DFT results

crystal, system, theory, remark, formation enthalpy [eV]
spinel Ga2ZnO4, "neutral vacant zinc site (Va_Zn), 28 atoms per supercell, pure elements as reference", DFT-LDA, doubtful: it includes the strain energy of another functional's geometry, 7.3